We ran r2SCAN meta-GGA on AgBiTeO6 [P-31c] and found that its volume is 14.2 A^3/atom.

We ran r2SCAN meta-GGA on K2BaRuO4 [I-4m2] and found that its in-plane electron effective mass m*_ab is 1.2 m₀ and its effective electron mass in the c direction is 2.2 m₀.

We ran r2SCAN meta-GGA on Ra2BiIrO6 [Fm-3m] and found that its ħω_p (intraband, unscreened) is 0.94 eV, its lowest volume plasmon energy E_p is 0.72 eV, its width Δ(ħω) of the transparency band above the plasmon is 1.42 eV, its fraction of incident sunlight absorbed by an opaque specimen is 76 %, its luminous transmittance of a 10 nm thick film is 71 % and its average interband dielectric loss factor ε″ over the 800–2500 nm band is 0.57.

When SmPdAl [Pnma] is calculated with r2SCAN meta-GGA, the modulus of rigidity is 31.6 GPa, the elastic modulus is 85.5 GPa, the Poisson's ratio is 0.35, the mass density is 7.65 g/cm³, the bulk modulus −V(∂P/∂V) is 97.5 GPa and the universal anisotropy is 0.60.

We ran r2SCAN meta-GGA on CaNi3Zn2 [P6/mmm] and found that its absorptive part of the interband relative permittivity at 3 eV is 9.2 and its absorptive part of the interband relative permittivity at 5 eV is 4.3.

We ran r2SCAN meta-GGA on K3Cu2RhCl9 [P-3m1] and found that its net spin moment is 0.07 μ_B/atom.

When Li2PbCdBr6 [R3] is calculated with r²SCAN+rVV10 shifted to the HSE06 gap, the long-wavelength index of refraction is 2.04, the ion-clamped dielectric constant is 4.17, the refractive index at 589 nm is 2.12, the optical birefringence (λ → ∞) is 0.031, the optical anisotropy Δn (589 nm) is 0.035 and the Abbe number (ν_d) is 19.

When CaY3Mg8 [P3m1] is calculated with r2SCAN meta-GGA, the ħω_p (intraband, unscreened) is 2.87 eV, the unscreened plasma energy (minimum over polarisation directions) is 2.47 eV, the lowest volume plasmon energy E_p is 10.89 eV, the localized surface plasmon resonance quality factor −ε_1/ε_2 at 633 nm is 0.80, the fraction of incident sunlight absorbed by an opaque specimen is 31 % and the luminous transmittance of a 10 nm thick film is 40 %.

We ran r²SCAN+rVV10 shifted to the HSE06 gap on BaLaNiS3 [Cmcm] and found that its long-wavelength index of refraction is 2.51, its ion-clamped dielectric constant is 6.30, its refractive index at 589 nm is 2.51, its optical birefringence (λ → ∞) is 0.145, its optical anisotropy Δn (589 nm) is 0.223 and its energy at which direct absorption first reaches 1 per micrometre is 1.80 eV.

We ran r2SCAN meta-GGA on TiPdZn2 [F-43m] and found that its titanium 3d occupation number per atom is 3.2, its occupied Ti 3d band centre relative to E_F is -1.67 eV, its palladium 4d occupation number per atom is 9.3, its occupied Pd 4d band centre relative to E_F is -3.66 eV, its zinc 3d occupation number per atom is 10 and its occupied Zn 3d band centre relative to E_F is -7.43 eV.

We ran r2SCAN meta-GGA on Y2PdGa [P2_1/m] and found that its yttrium 4d occupation number per atom is 1.9, its occupied Y 4d band centre relative to E_F is -1.88 eV, its palladium 4d occupation number per atom is 9.2, its occupied Pd 4d band centre relative to E_F is -3.40 eV, its gallium 4s occupation number per atom is 1.2 and its occupied Ga 4s band centre relative to E_F is -6.22 eV.

When Sr2Fe2P2N [C2/m] is calculated with r2SCAN meta-GGA, the band gap pressure coefficient is -37.9 meV/GPa, the theoretical derivative of the band gap with respect to ln V is 2.59 eV, the theoretical logarithmic volume derivative of the minimum direct bandgap is 2.52 eV, the relative change in magnetic moment per unit volumetric strain, (dM/M)/(dV/V) is 0.61 and the bulk modulus −V(∂P/∂V) is 68.4 GPa.